DFT results

reaction AlH(CH3)2* → AlH(CH3)* + CH3* on Al-terminated RuAl(100) precovered with 1.9 dmbd per nm², 1.61 nm² cell, dmbd: 2,3-dimethylbutadiene by r²SCAN+rVV10//rev-vdW-DF2 (remark: the same calculation in rev-vdW-DF2 missed its lab check on clean surfaces' barriers; the clean surface's cell may differ in width) => ΔE_a,app (covered − clean), with gas-phase reference states 0.28 eV
reaction MoCp(CO)2(NO)* → Mo(CO)2(NO)* + (Cp)* on Mo(321) precovered with 10.8 O per nm², surface cell area 1.67 nm² by optB88-vdW//rev-vdW-DF2 (remark: the same calculation in rev-vdW-DF2 missed its lab check on clean surfaces' barriers; the surface itself rearranges; the layer rearranges into a higher form than its reference, and a lower one may exist; only an estimate, as no saddle converged; the clean surface's value is doubtful) => ΔE_a,app (covered − clean), with gas-phase reference states 4.27 eV
the reaction AlH3(N(CH3)3)* → AlH2(N(CH3)3)* + H* on Ru(0001) precovered with 3.1 Me-amd per nm², 1.59 nm² cell, Me-amd: N,N'-dimethylacetamidinate by r²SCAN+rVV10//rev-vdW-DF2 (remark: the same calculation in rev-vdW-DF2 missed its lab check on clean surfaces' barriers; the clean surface's cell may differ in width) => ΔE_a,app (covered − clean), with gas-phase reference states 1.95 eV
the reaction Al(CH3)2Cl* → Al(CH3)2* + Cl* on Al-terminated Al3Ti(110) precovered with 17.1 Al per nm², 1.4 nm² cell by rev-vdW-DF2 (remark: this method missed its lab check on clean surfaces' barriers; the clean surface's value is doubtful) => ΔE_a,app (covered − clean), with gas-phase reference states 0.55 eV
reaction Rh(MeCp)(chd)* → Rh(MeCp)* + chd* on Rh(111) precovered with 5.7 NH per nm², 1.57 nm² cell, chd: 1,3-cyclohexadiene by rev-vdW-DF2 (remark: this method missed its lab check on clean surfaces' barriers; DFT didn't follow the whole path; it binds differently on the clean surface; the clean surface's value is doubtful) => ΔE_a,app (covered − clean), with gas-phase reference states 0.99 eV
reaction Rh(Cp)* → Rh(cyclo[CCHCHCHCH])* + H* on Si-terminated MnP-type RhSi(011) (axes b < a < c) precovered with 15.2 Si per nm², surface cell area 1.58 nm² by RPBE//rev-vdW-DF2 (remark: the surface itself rearranges; it binds differently on the clean surface) => ΔE_a,app (covered − clean), with gas-phase reference states -0.45 eV
SiH2I2* dissociating to SiHI2* and H* on δ-Ni2Si(100) (b < a < c), Ni-terminated and precovered with 22.9 Ni/nm², surface cell area 1.05 nm² by RPBE//rev-vdW-DF2 (remark: the saddle is mainly another motion than the bond's breaking; it binds differently on the clean surface; further bonds break past the saddle) => ΔE_a,app (covered − clean), with gas-phase reference states 1.26 eV
reaction Sc(MeCp)3* → Sc(MeCp)2* + (MeCp)* on Al/Sc-terminated Al3Sc(111) precovered with 15.3 Al per nm², surface cell area 2.03 nm² by r²SCAN+rVV10//rev-vdW-DF2 (remark: the same calculation in rev-vdW-DF2 missed its lab check on clean surfaces' barriers; the barrier may be too high, as the path starts above the reactants' lowest state; only an estimate, as no saddle converged; the clean surface's value is doubtful) => ΔE_a,app (covered − clean), with gas-phase reference states 0.57 eV
conversion of surface-bound CH3CH2OH to surface-bound CH3CHOH and one H adatom on Ir(111) with acac preadsorbed at an areal density of 3.1 nm⁻², 1.61 nm² cell, acac: acetylacetonate by rev-vdW-DF2 (remark: this method missed its lab check on clean surfaces' barriers; the layer has a lower arrangement that the search missed; the search may have missed a lower arrangement of the layer; the clean surface's cell may differ in width) => ΔE_a,app (covered − clean), with gas-phase reference states 0.55 eV
the reaction Pt(CH3)3(Cp)* → Pt(cyclo[CCHCHCHCH])(CH3)3* + H* on Si-terminated PtSi(011) (axes b < a < c) precovered with 5.7 Cl per nm², 1.58 nm² cell by rev-vdW-DF2 (remark: this method missed its lab check on clean surfaces' barriers; the surface itself rearranges; the layer rearranges into a higher form than its reference, and a lower one may exist; it binds differently on the clean surface) => ΔE_a,app (covered − clean), with gas-phase reference states 1.08 eV
elementary step TaCl5* → TaCl4* + Cl* on the Al termination of Al3Ta(110) at 17.2 nm⁻² H precoverage, surface cell area 1.4 nm² by rev-vdW-DF2 (remark: this method missed its lab check on clean surfaces' barriers; the surface itself rearranges; the search may have missed a lower arrangement of the layer; may include a further rebuilding of the surface; it binds differently on the clean surface) => ΔE_a,app (covered − clean), with gas-phase reference states 0.53 eV
reaction Cu(P(CH3)3)(Cp)* → Cu(cyclo[CCHCHCHCH])(P(CH3)3)* + H* on Al-terminated θ-CuAl2(001) precovered with 6.6 CH3 per nm², surface cell area 1.83 nm² by optB88-vdW//rev-vdW-DF2 (remark: the same calculation in rev-vdW-DF2 missed its lab check on clean surfaces' barriers; the layer rearranges into a higher form than its reference, and a lower one may exist; it binds differently on the clean surface) => ΔE_a,app (covered − clean), with gas-phase reference states 1.14 eV